{"compound": "orthorhombic Pt4Ag4MgPb3", "space_group": "Pmm2", "method": "DFT-LDA", "average distance between Mg and its 16 nearest neighbours [Å]": 3.178}